Computed values

According to LC-ωPBE-D3(BJ)/SMD//B3LYP-D4, Si–O bond cleavage in Si(OSiH3)F2-OSiH3 (a cluster model of SiO2) by H3PO4 together with H3O⁺ in aqueous solution (1 M pre-complexed etchant, +3 explicit H2O, associative route) (remark: this method missed its lab check) has a ΔGRC relative to isolated reactants (T = 25 °C) of 22.9 kJ/mol, a Gibbs free energy at 25 °C of adduct intermediate Int1 referenced to the infinitely separated reactants of 51.4 kJ/mol, a relative Gibbs energy of the adduct INT2 (25 °C, separated reactants as zero) of 41.6 kJ/mol, a Gibbs energy of the third reaction intermediate (adduct) minus the summed Gibbs energies of the individual reactants at 25 °C of 53.5 kJ/mol, a Gibbs free energy change from the isolated reactants to transition state 3 (silicon–oxygen bond scission) at 25 °C of 61.5 kJ/mol and a ΔG(separated reactants → product complex) at 25 °C of 35.0 kJ/mol.
According to LC-ωPBE-D3(BJ)/SMD//B3LYP-D4, the aqueous Si(OH)3-OSiH3 + NH2O⁻ reaction (Si–O cleavage, SiO2 cluster model) (associative pathway, 3 additional explicit waters, etchant concentration 1 mol/L) (remark: this method missed its lab check) has a ΔGRC relative to isolated reactants (T = 25 °C) of -30.0 kJ/mol, a ΔG of TS1 for Si-O bond formation at 25 °C with respect to the separate reactants of 15.0 kJ/mol, a ΔG(separated reactants → intermediate adduct) at 25 °C of 2.7 kJ/mol, a free energy of the second transition state (Si–O bond breaking) relative to the isolated reactants at 25 °C of 32.8 kJ/mol and a ΔG(separated reactants → product complex) at 25 °C of -5.9 kJ/mol.
At the ωB97M-V/SMD//B3LYP-D4 level, Si-N bond scission by aqueous HF in Si(NH2)2F-NHSiH3 (a model cluster for Si3N4) (1 further explicit water, etchant at 1 mol/L, associative path) (remark: this method missed its lab check) shows a ΔGRC relative to isolated reactants (T = 25 °C) of 21.1 kJ/mol, a ΔG of TS1 for Si-F bond formation at 25 °C with respect to the separate reactants of 31.4 kJ/mol, a Gibbs free energy at 25 °C of adduct intermediate Int1 referenced to the infinitely separated reactants of -55.2 kJ/mol, a TS2 free energy vs. free reactants (2 H transfers, 25 °C) of 29.4 kJ/mol, a relative Gibbs energy of the adduct INT2 (25 °C, separated reactants as zero) of -19.6 kJ/mol and a Gibbs free energy change from the isolated reactants to transition state 3 (silicon–nitrogen bond scission) at 25 °C of -17.7 kJ/mol.
According to r2SCAN-D4/SMD//B3LYP-D4, the cleavage of the Si–Ge bond by HCl in water for the SiH2(GeH3)-GeH3 cluster model of SiGe (explicit solvation by 3 extra waters, 1 molar etchant in preassociated form, direct channel, not via an adduct) (remark: this method missed its lab check) has a ΔGRC relative to isolated reactants (T = 25 °C) of 33.0 kJ/mol, a Gibbs free energy of the intermediate (bond cleaved, new group on the central atom) relative to the separated reactants at 25 °C of 116.7 kJ/mol and a ΔG(separated reactants → product complex) at 25 °C of 1.8 kJ/mol.
According to PBE0-D3(BJ)/SMD//B3LYP-D4, the rupture of the SiH-Si backbond by HF2⁻ in an aqueous medium at a dimer of Si(100) modeled as a Si9 cage with H termination (3 additional explicit water molecules, 1 M etchant, direct pathway without adduct formation) (remark: this method missed its lab check) has a ΔGRC relative to isolated reactants (T = 25 °C) of 32.3 kJ/mol, a free energy ΔG at 25 °C of the first activated complex, in which Si-F forms as Si-Si breaks, taking the separated reactants as zero of 118.0 kJ/mol, a Gibbs free energy of the intermediate (bond cleaved, new group on the central atom) relative to the separated reactants at 25 °C of 94.5 kJ/mol, a TS2 free energy vs. free reactants (2 H transfers, 25 °C) of 111.0 kJ/mol and a ΔG(separated reactants → product complex) at 25 °C of -16.0 kJ/mol.
According to ωB97M-V/C-PCM//B3LYP-D4, the aqueous cleavage of the Zn-O bond of Zn(OH)(H2O)2-OZn(OH)(H2O)2 (a cluster model of an oxide of In, Ga, Zn or Sn, such as IGZO or ITO) by HF with H3O⁺ (3 further explicit waters, etchant at 1 mol/L, its parts already together, a path on which the metal first binds the new group) (remark: this method missed its lab check; includes the metal's uptake of water; the metal may hold too few waters; forms with a further bridge, which can be much lower, were left out) has a ΔGRC relative to isolated reactants (T = 25 °C) of -111.1 kJ/mol, a ΔG of TS1 for Zn-F bond formation at 25 °C with respect to the separate reactants of -106.1 kJ/mol, a relative Gibbs energy ΔG of the intermediate (bond uncleaved, incoming non-water group bound to the metal, 25 °C, separated reactants as zero) of -107.9 kJ/mol, a free energy of the second transition state (Zn–O bond breaking) relative to the isolated reactants at 25 °C of -91.7 kJ/mol and a ΔG(separated reactants → product complex) at 25 °C of -96.0 kJ/mol.
At the LC-ωPBE-D3(BJ)/SMD//B3LYP-D4 level, the aqueous oxidation of the Ge-Ge bond of Ge(GeH3)(OH)2-GeH3 (a cluster model of germanium) by peracetic acid with HF (multi-step oxidation pathway, 3 extra explicit waters, 1 mol L⁻¹ pre-associated etchant) (remark: this method missed its lab check) shows a ΔGRC relative to isolated reactants (T = 25 °C) of 7.2 kJ/mol, a ΔG(separated reactants → intermediate adduct) at 25 °C of 25.5 kJ/mol, a Gibbs energy of the second transition state relative to the separated reactants (2 Ge-O bonds form, Ge-Ge breaks and O-O breaks, 25 °C) of 117.5 kJ/mol and a ΔG(separated reactants → product complex) at 25 °C of -373.5 kJ/mol.
At the PBE0-D3(BJ)/SMD//B3LYP-D4 level, Si nitride Si-N bond cleavage by H2PO4⁻ (Si(NH2)3-NH2 cluster, aqueous phase) (associative pathway, 3 additional explicit waters, etchant concentration 1 mol/L) (remark: this method missed its lab check) shows a ΔGRC relative to isolated reactants (T = 25 °C) of -1.9 kJ/mol, a ΔG of TS1 for Si-O bond formation at 25 °C with respect to the separate reactants of 28.1 kJ/mol, a Gibbs free energy at 25 °C of adduct intermediate Int1 referenced to the infinitely separated reactants of -22.4 kJ/mol, a relative Gibbs energy of the adduct INT2 (25 °C, separated reactants as zero) of -22.9 kJ/mol, a free energy of the second transition state (Si–N bond breaking) relative to the isolated reactants at 25 °C of -13.3 kJ/mol and a ΔG(separated reactants → product complex) at 25 °C of -90.1 kJ/mol.
According to ωB97M-V/SMD//B3LYP-D4, the aqueous cleavage of the Si-Si bond of SiF-Si across the dimer of a nine-atom cage cut from Si(100) and capped with H (a cluster model of silicon) by HF2⁻ (3 further explicit waters, etchant at 1 mol/L, associative path) (remark: this method missed its lab check) has a ΔGRC relative to isolated reactants (T = 25 °C) of 30.6 kJ/mol, a ΔG of TS1 for Si-F bond formation at 25 °C with respect to the separate reactants of 43.9 kJ/mol, a Gibbs free energy at 25 °C of adduct intermediate Int1 referenced to the infinitely separated reactants of 26.9 kJ/mol, a Gibbs energy change from the separated reactants to transition state 2 (Si–Si bond scission) at 25 °C of 35.5 kJ/mol, a Gibbs energy of the 2nd intermediate with respect to the infinitely separated reactants at 25 °C (bond ruptured, new group attached to the centre) of 35.0 kJ/mol and a ΔG of TS3 vs. separated reactants (Si-O bond forming, 2 H transfers, 25 °C) of 58.1 kJ/mol.
According to LC-ωPBE-D3(BJ)/SMD//B3LYP-D4, the aqueous oxidation of the In-As bond of InCl2(H2O)-AsH2 (a cluster model of InAs) by Br2 (3 further explicit waters, etchant at 1 mol/L, one-step oxidation) (remark: this method missed its lab check; includes the metal's uptake of water; the metal may hold too few waters) has a ΔGRC relative to isolated reactants (T = 25 °C) of 12.3 kJ/mol and a ΔG(separated reactants → product complex) at 25 °C of -200.1 kJ/mol.
At the ωB97M-V/C-PCM//B3LYP-D4 level, the aqueous cleavage of the Si-O bond of Si(C2H5)(OH)2-OSiH3 (a cluster model of a low-k film or a silane's monolayer) by water (3 further explicit waters, in pure water, associative path) (remark: this method missed its lab check) shows a ΔGRC relative to isolated reactants (T = 25 °C) of 13.3 kJ/mol, a ΔG(separated reactants → intermediate adduct) at 25 °C of 116.7 kJ/mol and a ΔG(separated reactants → product complex) at 25 °C of 32.3 kJ/mol.
According to r2SCAN-D4/SMD//B3LYP-D4, water attack on B(OH)F–OSi(OH)3 with B–O bond rupture in the aqueous phase (molecular model of borosilicate glass) (+3 explicit H2O, pure H2O, associative) (remark: this method missed its lab check) has a ΔGRC relative to isolated reactants (T = 25 °C) of 2.4 kJ/mol, a ΔG of TS1 for B-O bond formation at 25 °C with respect to the separate reactants of 16.2 kJ/mol, a Gibbs free energy at 25 °C of adduct intermediate Int1 referenced to the infinitely separated reactants of -4.6 kJ/mol, a relative Gibbs energy of the adduct INT2 (25 °C, separated reactants as zero) of 0.5 kJ/mol, a Gibbs energy of the third reaction intermediate (adduct) minus the summed Gibbs energies of the individual reactants at 25 °C of 12.4 kJ/mol and a ΔG‡ of TS4 (B–O bond scission) measured from the separated reactants at 25 °C of 24.1 kJ/mol.
At the ωB97M-V/C-PCM//B3LYP-D4 level, the aqueous cleavage of the Si-H bond of Si(OH)-H on an edge of a ten-atom cage cut from silicon and capped with H, as on a (100) face (a cluster model of silicon) by water (+3 explicit H2O, pure H2O, associative) (remark: this method missed its lab check) shows a ΔGRC relative to isolated reactants (T = 25 °C) of 14.7 kJ/mol, a ΔG(separated reactants → intermediate adduct) at 25 °C of 100.0 kJ/mol, a Gibbs free energy of TS2 (Si–H cleavage and 2 H transfers) relative to the separated reactants at 25 °C of 121.3 kJ/mol and a ΔG(separated reactants → product complex) at 25 °C of -59.5 kJ/mol.
According to ωB97M-V/C-PCM//B3LYP-D4, the oxidation by H2O2 in water of the Ge–Si bond in SiGe under native oxide (modeled as a Ge(OSiH3)3-SiH3 cluster) (stepwise oxidative pathway, 1 M etchant, 3 added explicit waters) (remark: this method missed its lab check) has a ΔGRC relative to isolated reactants (T = 25 °C) of 28.3 kJ/mol, a free energy ΔG of the first reaction intermediate (scissile bond intact) relative to the separate reactants at 25 °C of 78.2 kJ/mol, a free energy of the second transition state (Ge–Si bond breaking) relative to the isolated reactants at 25 °C of 87.5 kJ/mol, a ΔG(INT2) vs. separated reactants (bond broken, site left vacant, 25 °C) of 6.8 kJ/mol, a Gibbs energy of the third transition state relative to the separated reactants (Ge-O forms, O-O breaks and H transfer, 25 °C) of 58.5 kJ/mol and a ΔG(separated reactants → product complex) at 25 °C of -417.1 kJ/mol.
At the LC-ωPBE-D3(BJ)/SMD//B3LYP-D4 level, the aqueous cleavage of the Si-C bond of Si(CH2SiH3)(OH)2-CH2SiH3 (a cluster model of SiC or SiCO) by water (helped by H2PO4⁻) (3 extra explicit H2O, [etchant] = 1 M, dissociative mechanism) (remark: this method missed its lab check) shows a ΔGRC relative to isolated reactants (T = 25 °C) of 9.5 kJ/mol, a Gibbs energy of the first transition state relative to the separated reactants (Si-C breaks and 2 H transfers, 25 °C) of 150.8 kJ/mol, a free energy of the bond-cleaved intermediate (no replacement group bound) with respect to the isolated reactants at 25 °C of 114.8 kJ/mol and a ΔG(separated reactants → product complex) at 25 °C of -72.0 kJ/mol.
According to r2SCAN-D4/SMD//B3LYP-D4, the aqueous oxidation of the Si-Si bond of Si(SiH3)(PH2)(OH)-SiH3 (a cluster model of silicon with phosphorus) by HO2⁻ (stepwise oxidative pathway, 1 M etchant, 3 added explicit waters) (remark: this method missed its lab check) has a ΔGRC relative to isolated reactants (T = 25 °C) of -22.2 kJ/mol, a ΔG of TS1 for Si-O bond formation at 25 °C with respect to the separate reactants of 17.2 kJ/mol, a ΔG(separated reactants → intermediate adduct) at 25 °C of -6.9 kJ/mol, a ΔG‡ of TS2 for Si–O formation with Si–Si cleavage, O–O cleavage and H transfer at 25 °C, measured from the separated reactants of -13.6 kJ/mol and a ΔG(separated reactants → product complex) at 25 °C of -531.6 kJ/mol.
At the ωB97M-V/SMD//B3LYP-D4 level, the aqueous cleavage of the Ti-N bond of Ti(NH2)3-NHTi(NH2)3 (a cluster model of a nitrogen-rich nitride of Ti) by HO2⁻ (keeping its O-O bond) (3 further explicit waters, etchant at 1 mol/L, direct path with no adduct) (remark: this method missed its lab check; includes the metal's uptake of water; the metal may hold too few waters; forms with a further bridge, which can be much lower, were left out) shows a ΔGRC relative to isolated reactants (T = 25 °C) of -278.5 kJ/mol, a ΔG‡ relative to separated reactants (Ti-O forming, Ti-N breaking, 25 °C) of -249.9 kJ/mol and a ΔG(separated reactants → product complex) at 25 °C of -317.9 kJ/mol.
At the LC-ωPBE-D3(BJ)/SMD//B3LYP-D4 level, the aqueous cleavage of the Si-H bond of SiH-H on an edge of a ten-atom cage cut from silicon and capped with H, as on a (100) face (a cluster model of silicon) by water (3 further explicit waters, in pure water, direct path with no adduct) (remark: this method missed its lab check) shows a ΔGRC relative to isolated reactants (T = 25 °C) of 18.5 kJ/mol, a relative Gibbs free energy of the TS for Si–O formation, Si–H cleavage and 4 H transfers at 25 °C (separated reactants = 0) of 134.2 kJ/mol and a ΔG(separated reactants → product complex) at 25 °C of -30.5 kJ/mol.
At the r2SCAN-D4/SMD//B3LYP-D4 level, the aqueous cleavage of the Si-Si bond of SiF-Si under the dimer of a nine-atom cage cut from Si(100) and capped with H (a cluster model of silicon) by HF2⁻ (3 further explicit waters, etchant at 1 mol/L, associative path) (remark: this method missed its lab check) shows a ΔGRC relative to isolated reactants (T = 25 °C) of 26.1 kJ/mol, a ΔG of TS1 for Si-F bond formation at 25 °C with respect to the separate reactants of 42.8 kJ/mol, a Gibbs free energy at 25 °C of adduct intermediate Int1 referenced to the infinitely separated reactants of 25.2 kJ/mol, a Gibbs energy of the 2nd intermediate with respect to the infinitely separated reactants at 25 °C (bond ruptured, new group attached to the centre) of 60.9 kJ/mol, a ΔG(INT3) vs. separated reactants (bond broken, new group on the center, 25 °C) of 46.9 kJ/mol and a ΔG(separated reactants → product complex) at 25 °C of -91.0 kJ/mol.
At the LC-ωPBE-D3(BJ)/SMD//B3LYP-D4 level, the B-O bond-breaking reaction of water with the borosilicate glass model B(OH)2-OSi(OH)3 in aqueous solution (aided by HF) (associative pathway, 3 additional explicit waters, etchant concentration 1 mol/L) (remark: this method missed its lab check) shows a ΔGRC relative to isolated reactants (T = 25 °C) of 21.6 kJ/mol, a ΔG of TS1 for B-O bond formation at 25 °C with respect to the separate reactants of 56.6 kJ/mol, a ΔG(separated reactants → intermediate adduct) at 25 °C of 43.2 kJ/mol, a free energy of the second transition state (B–O bond breaking and 3 hydrogen transfers) with respect to the isolated reactants at 25 °C of 52.7 kJ/mol and a ΔG(separated reactants → product complex) at 25 °C of 26.1 kJ/mol.
According to PBE0-D3(BJ)/SMD//B3LYP-D4, Ge–Ge bond rupture on HF2⁻ attack in aqueous medium (germanium represented by the cluster Ge(GeH3)2(OH)–GeH3) (3 additional explicit water molecules, 1 M etchant, direct pathway without adduct formation) (remark: this method missed its lab check) has a ΔGRC relative to isolated reactants (T = 25 °C) of 19.3 kJ/mol, a free energy ΔG at 25 °C of the first activated complex, in which Ge-F forms as Ge-Ge breaks, taking the separated reactants as zero of 123.2 kJ/mol, a Gibbs free energy of the intermediate (bond cleaved, new group on the central atom) relative to the separated reactants at 25 °C of 119.6 kJ/mol, a TS2 free energy vs. free reactants (3 H transfers, 25 °C) of 133.2 kJ/mol and a ΔG(separated reactants → product complex) at 25 °C of 32.7 kJ/mol.
According to ωB97M-V/SMD//B3LYP-D4, the aqueous oxidation of the Ge-Si bond of Ge(OSiH3)3-SiH3 (a cluster model of SiGe under its native oxide) by peracetic acid (3 further explicit waters, etchant at 1 mol/L, multistep oxidation) (remark: this method missed its lab check) has a ΔGRC relative to isolated reactants (T = 25 °C) of 19.0 kJ/mol, a free energy ΔG of the first reaction intermediate (scissile bond intact) relative to the separate reactants at 25 °C of 19.0 kJ/mol, a Gibbs free energy ΔG at 25 °C of the second transition state, in which the Ge–Si bond breaks and H is transferred, referenced to infinitely separated reactants of 24.4 kJ/mol, a ΔG(INT2) vs. separated reactants (bond broken, site left vacant, 25 °C) of -8.4 kJ/mol, a Gibbs energy of the third transition state relative to the separated reactants (2 Ge-O bonds form and O-O breaks, 25 °C) of 47.8 kJ/mol and a ΔG(separated reactants → product complex) at 25 °C of -421.3 kJ/mol.
At the r2SCAN-D4/SMD//B3LYP-D4 level, the reaction in which H2O2 in water oxidizes the germanium–silicon bond of the SiGe model cluster Ge(GeH3)2(OH)-SiH3 (stepwise oxidative pathway, 1 M etchant, 3 added explicit waters) (remark: this method missed its lab check) shows a ΔGRC relative to isolated reactants (T = 25 °C) of 15.5 kJ/mol, a Gibbs activation energy ΔG‡ of TS1 measured from the separate reactants (2 H transfers with formation of the Si-O bond, 25 °C) of 65.8 kJ/mol, a free energy ΔG_int at 25 °C of the reaction intermediate prior to bond scission relative to the free reactants of 52.3 kJ/mol, a Gibbs energy of the second transition state relative to the separated reactants (Ge-O forms, Ge-Si breaks, O-O breaks and 2 H transfers, 25 °C) of 56.3 kJ/mol and a ΔG(separated reactants → product complex) at 25 °C of -423.7 kJ/mol.
According to PBE0-D3(BJ)/SMD//B3LYP-D4, the aqueous cleavage of the Si-O bond of Si(OSiH3)(OH)2-OSiH3 (a cluster model of SiO2) by water (helped by H2SO4) (3 further explicit waters, etchant at 1 mol/L, its parts already together, associative path) (remark: this method missed its lab check) has a ΔGRC relative to isolated reactants (T = 25 °C) of 14.8 kJ/mol, a ΔG of TS1 for Si-O bond formation at 25 °C with respect to the separate reactants of 72.6 kJ/mol, a Gibbs free energy at 25 °C of adduct intermediate Int1 referenced to the infinitely separated reactants of 66.9 kJ/mol, a TS2 free energy vs. free reactants (2 H transfers, 25 °C) of 72.4 kJ/mol, a relative Gibbs energy of the adduct INT2 (25 °C, separated reactants as zero) of 72.4 kJ/mol and a G_rel of the 3rd TS (Si–O bond scission with H transfer, T = 25 °C, zero at isolated reactants) of 73.8 kJ/mol.